zinc lead oxide (ZnPb3O4) (P4mm, #99), on the lattice of ZnSn3O4 by PBE+D3(BJ) -> mean nearest-neighbour distance 2.184 Å, mean bond length between the Pb site and its 4 nearest neighbours 2.307 Å
yttrium molybdenum selenide (YMoSe3) (P3m1, #156), +1.5% uniaxial strain along [11-20], other dimensions held by PBE+D3(BJ) -> mean nearest-neighbour distance 2.559 Å, shortest Y–neighbor distance in the first coordination shell 2.739 Å, longest center-to-vertex distance in the Y coordination polyhedron 2.907 Å
HfZrSi2O8 (I-4m2, #119), +6.75% shear strain between [110] and [001] by DFT-PBE -> mean nearest-neighbour distance 1.723 Å, shortest O–neighbor distance in the first coordination shell 1.637 Å, longest center-to-vertex distance in the O coordination polyhedron 1.658 Å
TiNbCSi (R3m), on the lattice of HfNbCSi by DFT-r2SCAN -> mean nearest-neighbour distance 2.342 Å, mean bond length between the Ti site and its 3 nearest neighbours 2.170 Å
Sc2InAlGaN5 (Cm, #8), +3% biaxial strain in the (001) plane, other dimensions held by DFT-PBE -> mean nearest-neighbour distance 2.129 Å, shortest Ga–neighbor distance in the first coordination shell 2.026 Å, longest center-to-vertex distance in the Ga coordination polyhedron 2.188 Å
WMo3S6Te2 (Imm2, #44), +3% biaxial strain in the (010) plane, other dimensions held by r2SCAN+D3(BJ) -> mean nearest-neighbour distance 2.473 Å, shortest Te–neighbor distance in the first coordination shell 2.716 Å, longest center-to-vertex distance in the Te coordination polyhedron 2.723 Å
Sn2Ge3SiN8 (Cm, #8), +2.4% uniaxial strain along [001], other dimensions held by DFT-PBEsol -> mean nearest-neighbour distance 1.958 Å, shortest N–neighbor distance in the first coordination shell 1.910 Å, longest center-to-vertex distance in the N coordination polyhedron 2.160 Å
tetragonal perovskite PbTiO3, on the lattice of BaTiO3 by DFT-PBE -> mean nearest-neighbour distance 2.020 Å, mean bond length between the Pb site and its 12 nearest neighbours 2.918 Å
GeSb2Se4, nanosheet by DFT-PBE -> mean nearest-neighbour distance 2.791 Å, vertical distance between the top and bottom atoms 10.58 Å, unit cell dimension a 4.016 Å, mean radius of the first coordination shell around the selenium site 2.924 Å
ZrSnSe4 (P-4m2), on the lattice of ZrSnS4 by DFT-PBE -> mean nearest-neighbour distance 2.589 Å, mean bond length between the Se site and its 2 nearest neighbours 2.589 Å
iron cobalt zinc carbide (Fe3Co3Zn2C2) (P4mm, #99), +2% biaxial strain in the (001) plane, other dimensions held by DFT-PBEsol -> mean nearest-neighbour distance 2.020 Å, shortest C–neighbor distance in the first coordination shell 1.843 Å, longest center-to-vertex distance in the C coordination polyhedron 1.890 Å
ScAl2BN4 (P3m1, #156), on the lattice of GaAl2BN4 by rev-vdW-DF2 -> mean nearest-neighbour distance 1.803 Å, mean bond length between the Sc site and its 3 nearest neighbours 1.925 Å
tin cadmium telluride (SnCdTe2) (R3m, #160), +1.5% shear strain between [1-100] and [11-20] by PBE+D3(BJ) -> mean nearest-neighbour distance 2.839 Å, shortest Sn–neighbor distance in the first coordination shell 2.864 Å, longest center-to-vertex distance in the Sn coordination polyhedron 2.969 Å
Mo3S5Te, nanosheet by DFT-PBEsol -> mean nearest-neighbour distance 2.425 Å, vertical distance between the top and bottom atoms 3.492 Å, unit cell dimension a 5.520 Å, mean bond length between the Mo site and its 6 nearest neighbours 2.444 Å
BiSb3Se6 (R3m, #160), -4.5% biaxial strain in the (0001) plane, other dimensions held by PBE+D3(BJ) -> mean nearest-neighbour distance 2.798 Å, shortest Sb–neighbor distance in the first coordination shell 2.754 Å, longest center-to-vertex distance in the Sb coordination polyhedron 2.919 Å
VWS2Se2, nanosheet, +4% uniaxial strain in its plane, at right angles to a shortest lattice vector, other dimensions held by DFT-PBEsol -> mean nearest-neighbour distance 2.407 Å, vertical distance between the top and bottom atoms 3.094 Å, shortest W–neighbor distance in the first coordination shell 2.393 Å, longest center-to-vertex distance in the W coordination polyhedron 2.543 Å